formula	case	theory	remark	trap energy above the valence band of 1L WS2, +1/0 transition [eV]	trap energy above the valence band of 1L WS2, +1/-1 transition [eV]
interstitial H near the interface of amorphous HfO2 on monolayer WS2	6.0 Å into the amorphous HfO2 from interface 1, bonded to 1 O at charge +1, bonded to 2 Hf at charge -1	r2SCAN+rVV10	one site in one model; one charge is only metastable; not converged with the cell's size; its depth differs with its charge; the same calculation in HSE06 missed its lab check	3.97	2.49